When a neutral As atom on P's site in GaP(110) clean surface (slab model with a 1.25 nm² lateral cell) is calculated with r²SCAN+rVV10, the mean bond distance from As in the top atomic layer to neighbouring host atoms is 2.43 angstrom, the d_mean of the As–host bonds, As in the 2nd atomic layer is 2.42 angstrom, the avg. As-host bond length (As in atomic layer 3) is 2.43 angstrom, the mean host–As bond length, layer 4 is 2.42 angstrom and the average As–host bond length for As in the sixth atomic layer is 2.42 angstrom.